Simulation summary

| formula | case | method | remark | result |
|---|---|---|---|---|
| germanium dangling bond with two Si back-bonds and one Ge back-bond near the SiO₂/Si₀.₇₅Ge₀.₂₅(001) interface, Si₀.₇₅Ge₀.₂₅ relaxed | 1.4 Å into the Si0.75Ge0.25 from interface 1, total charge 0, reaction: Ge• + H2O → Ge-OH + H | HISS + transition-state theory with a kT/h prefactor | one path at one site in one model; the bonds that change differ from those named; the released atom ends up bonded, not free; more than one step, with one saddle converged; not checked against measurements | log10 of the forward rate constant (s⁻¹) from the ZPE-corrected barrier at 125 °C -9.2; log10 of the forward rate constant (s⁻¹) from the ZPE-corrected barrier at 400 °C 0.1 |
| threefold-coordinated Si atom with one dangling bond and three Si neighbours, near the interface between HfSiO₄ and Si(001) | 0.6 Å into the Si from interface 1, the upper (001) face of Si against HfSiO4, total charge 0, reaction: Si-H + HCl → Si-Cl + H2 | r²SCAN+rVV10 + transition-state theory with a kT/h prefactor | one path at one site in one model; not checked against measurements | log10 of the forward rate constant (s⁻¹) from the ZPE-corrected barrier at 125 °C 8.4; log10 of the forward rate constant (s⁻¹) from the ZPE-corrected barrier at 400 °C 10.5; log10 kr (s⁻¹, ZPE-corrected, T = 125 °C) -2.1; log10 kr (s⁻¹, ZPE-corrected, T = 400 °C) 4.2 |
| near-interface O vacancy in HfO₂/SiO₂/strained Si₀.₇₅Ge₀.₂₅(001) (in-plane lattice constant of Si) | 2.6 Å into the amorphous SiO2 from interface 1, the upper (001) face of Si0.75Ge0.25 against SiO2, total charge 0, reaction: among the atoms of Si-Si + H2O, a step that breaks Si-H and O-H and forms Si-H and O-H | HSE06 + transition-state theory with a kT/h prefactor | one path at one site in one model; a more direct path may be much lower; not checked against measurements | log10 of the forward rate constant (s⁻¹) from the ZPE-corrected barrier at 125 °C -25.0; log10 of the forward rate constant (s⁻¹) from the ZPE-corrected barrier at 400 °C -9.3; log10 kr (s⁻¹, ZPE-corrected, T = 125 °C) -25.1; log10 kr (s⁻¹, ZPE-corrected, T = 400 °C) -9.4 |
| a C dangling bond (backed by three Si) near the interface of SiO2 on the polar faces of 4H-SiC | 0.8 Å into the 4H-SiC from interface 2, the C face, (000-1), of 4H-SiC against SiO2, total charge 0, reaction: C-H + HF → C-F + H2 | HISS + transition-state theory with a kT/h prefactor | one path at one site in one model; not checked against measurements | log10 of the forward rate constant (s⁻¹) from the ZPE-corrected barrier at 125 °C -53.0; log10 of the forward rate constant (s⁻¹) from the ZPE-corrected barrier at 400 °C -25.8; log10 kr (s⁻¹, ZPE-corrected, T = 125 °C) -26.9; log10 kr (s⁻¹, ZPE-corrected, T = 400 °C) -10.4 |